DFT results

When Se replacing As at the coherent twin interface with (111) twin plane in InAs in No. 216 (rotation twin, q = +1) is calculated with r2SCAN, the net atomic charge of Se from Bader analysis, site nearest the fault plane is -0.88 e, the nearest-neighbor distance of Se on the site nearest the fault plane is 2.761 angstrom, the net atomic charge of Se from Bader analysis, far from the fault is -0.88 e and the Se nearest-neighbour distance far from the fault plane is 2.762 angstrom. When (111) cleavage with Se replacing Cu atoms at the fracture plane in Cu in No. 225 (4.52 Se atoms/nm² (1 per 4 primitive in-plane cells), charge-neutral supercell, cleavage plane between atomic layers 2.06 Å apart, Se in the crystal prior to cleavage) is calculated with r2SCAN, the Bader charge on Se is -0.49 e, the minimum Se-Cu distance is 2.527 angstrom and the out-of-plane expansion at the sheet is 0.19 angstrom. We ran r2SCAN on Se replacing N at the coherent twin interface with (111) twin plane in BN in No. 216 (rotation twin, q = +1) and found that its net atomic charge of Se from Bader analysis, site nearest the fault plane is -1.23 e, its nearest-neighbor distance of Se on the site nearest the fault plane is 1.846 angstrom, its net atomic charge of Se from Bader analysis, far from the fault is -1.24 e and its Se nearest-neighbour distance far from the fault plane is 1.843 angstrom. When the P_Se defect in 2H-WSe2 in No. 194 (2H polytype, at the measured lattice, charge -1, atom: Se with 3 W at 2.52 Å, 3.3 Å from the defect) is calculated with r2SCAN, the ground-state q_Bader(Se) is -0.55 e and the change in Se Bader charge relative to the perfect crystal is -0.01 e.